Q: What does r2SCAN on r2SCAN+rVV10 geometries give for adsorbed atomic Cl on bare Al(111) (coverage 0.91 per nm²)?
A: The electron work function (EWF) with adsorbate is 4.58 eV.

Task: estimate the r2SCAN on r2SCAN+rVV10 geometries result for intact adsorbed AlF3 on uncovered (111) face of copper (1.14 nm⁻² coverage).
Answer: electron work function (EWF) with adsorbate 5.78 eV

Task: estimate the r2SCAN on r2SCAN+rVV10 geometries result for reacted SiBr4 (split into BrSi (on Ru), 2 × Br (on Al and Ru) and Br (on Ru)) on clean RuAl(110) surface (1.00 nm⁻² coverage) (remark: other products may be lower).
Answer: electron work function (EWF) with adsorbate 4.87 eV

Task: estimate the r2SCAN on r2SCAN+rVV10 geometries result for intact adsorbed CF on bare NiSi(010), in the setting Pnma, whose b is the shortest axis (coverage 0.89 per nm²) (remark: the thin slab distorts; the surface is metastable, as it has a lower form; a bond of the surface opens).
Answer: electron work function (EWF) with adsorbate 5.10 eV

Q: What does r2SCAN on r2SCAN+rVV10 geometries give for intact adsorbed NMe3 on uncovered (110) face of tungsten (0.88 nm⁻² coverage)?
A: The electron work function (EWF) with adsorbate is 3.83 eV.

Q: What does r2SCAN on r2SCAN+rVV10 geometries give for reacted O3 (split into 3 × O (on Ru)) on uncovered (0001) face of ruthenium (0.99 nm⁻² coverage) (remark: other products may be lower)?
A: The electron work function (EWF) with adsorbate is 5.30 eV.

Q: What does r2SCAN on r2SCAN+rVV10 geometries give for the adsorbed product of the step RuO4 → RuO3* + O* on clean TiN(100) surface (0.86 nm⁻² coverage) (remark: may be in another magnetic state; the product may have lower forms)?
A: The electron work function (EWF) with adsorbate is 4.82 eV.

Q: What does r2SCAN on r2SCAN+rVV10 geometries give for intact adsorbed CF3COOH on uncovered (110) face of molybdenum (0.89 nm⁻² coverage)?
A: The electron work function (EWF) with adsorbate is 4.70 eV.